r²SCAN gives AuLiMgSn(111) (F-43m) (terminated by half a plane of Li over Sn) a work function of 3.70 eV.

r²SCAN predicts that half-Heusler RhSbTi(111) (terminated by Ti over Rh) has a work function of 3.64 eV.

r²SCAN gives cubic antiperovskite CuMn₃N(110) (terminated by 2 Mn over MnCuN) a work function of 3.97 eV.

r²SCAN predicts that B₂GdRh₃(10-10) (P6/mmm) (terminated by B over 2 Rh) has a work function of 5.21 eV.

r²SCAN predicts that Al₈PdY₂(113) (P4/mmm) (terminated by 2 Al over YAl) has a work function of 4.22 eV.

r²SCAN gives NSr₆Zn₂(001) (P2₁/c) (terminated by half a plane of Sr over 2 Zn) a work function of 2.82 eV.

r²SCAN gives Au₄Ba₃In₄(011) (Immm) (terminated by Ba over In and Au) a work function of 2.53 eV.

r²SCAN predicts that In₂LiRh(100) (Fm-3m) (terminated by half a plane of In over LiRh) has a work function of 3.61 eV.

r²SCAN predicts that AlCTi₃(100) (Pm-3m) (terminated by Ti₂C over TiAl) has a work function of 4.34 eV.

r2SCAN+rVV10 gives rock-salt BiNd(100) (terminated by BiNd over BiNd) a work function of 3.97 eV.

r²SCAN predicts that B₇CrHo₃(001) (Cmcm) (terminated by B over B and HoCrB) has a work function of 4.27 eV.

r²SCAN gives antiperovskite Mn₃NSn(100) (Pm-3m) (terminated by Mn₂N over MnSn) a work function of 3.45 eV.

r2SCAN+rVV10 gives the (11-1) surface of Ba7SrPd3 (Cm) (ending in 2 Ba over 2 Pd) a work function of 2.36 eV.

r²SCAN predicts that Ni₂Tb₂Zn(011) (Immm) (terminated by half a plane of Zn over Ni) has a work function of 3.62 eV.

r²SCAN gives GeMn₂(0001) (P6₃/mmc) (terminated by Mn over MnGe and Mn) a work function of 3.40 eV.

r²SCAN predicts that Ba₂Cu₃O₅(001) (Immm) (terminated by Ba over O) has a work function of 1.77 eV.

r²SCAN gives Co₃IrZr₂(10-11) (R-3m) (terminated by half a plane of Co over Zr) a work function of 3.29 eV.

r2SCAN+rVV10 gives AgCuGeTe₄Zn(110) (I-4) (terminated by Te over ZnGe) a work function of 5.31 eV.

r²SCAN gives the (001) surface of ScZr2N2 (Immm) (ending in half a plane of Sc over N) a work function of 2.68 eV.

r²SCAN gives AlMg₄Sc₃(013) (Immm) (terminated by half a plane of Al over Mg) a work function of 3.47 eV.

r²SCAN predicts that BaGa₃Pt(112) (I4mm) (terminated by Pt over BaGa₂) has a work function of 3.26 eV.

r²SCAN gives the (201) surface of W2MnB2 (P4/mbm) (ending in B over W) a work function of 4.75 eV.

r²SCAN gives the (001) surface of Pd8In2Se (P4/mmm) (ending in half a plane of Se over 2 Pd) a work function of 5.22 eV.

r²SCAN predicts that the (100) surface of Sr2PdAuIn4 (Amm2) (ending in half a plane of In over SrAu) has a work function of 3.68 eV.